Simulation summary

crystal & symmetry & system & theory & remark & result \\
\hline
rock salt GaN with Mg on 12.5% of the cation sites and Ti on 12.5% of the cation sites & - & stress-free, one quasi-random Ga36Mg6Ti6N48 cell & DFT (LDA) & the same calculation in r2SCAN+rVV10 missed its lab check & total energy relative to the wurtzite structure 502.0 meV per formula unit \\
adsorbed O3 on a bare monoclinic HfO2 (001) surface & - & coverage 0.95 per nm², reacted: split into O2 (on Hf) and O (on Hf and O), 1 O-O bond opened & RPBE-D3//r2SCAN+rVV10 & the surface is metastable, as it has a lower form; other products may be lower & reactive adsorption energy from the gas (negative if exothermic) -1.02 eV \\
AgSbTe2 & P4/mmm & r2SCAN structure & r2SCAN + spin-orbit coupling & without dispersion, so weakly bound layers or chains may lie too far apart; the lattice has imaginary phonons at 295 K in one or more functionals & ballistic-limit conductance per cross-sectional area, current crossing the (001) plane 0.269 ×10¹⁵ S/m²; ballistic-limit conductance per cross-sectional area, current crossing the (100) plane 0.389 ×10¹⁵ S/m²; ballistic-limit conductance per cross-sectional area, current crossing the (110) plane 0.346 ×10¹⁵ S/m²; ballistic-limit conductance per cross-sectional area, current crossing the (101) plane 0.387 ×10¹⁵ S/m²; ballistic-limit conductance per cross-sectional area, current crossing the (111) plane 0.366 ×10¹⁵ S/m² \\
wurtzite-type Al0.83Sc0.17N with gadolinium substituted on 8.33% of the cation sites & - & single-domain, fully relaxed Al36Sc8Gd4N48 supercell, one special quasi-random structure & DFT-PBEsol & the same calculation in r2SCAN+rVV10 missed its lab check & piezoelectric charge constant d33 16.3 pm/V; piezoelectric charge constant d31 -6.3 pm/V; piezoelectric charge constant d15 -3.7 pm/V; effective d33,f of a film clamped by its substrate, along c 9.56 pm/V \\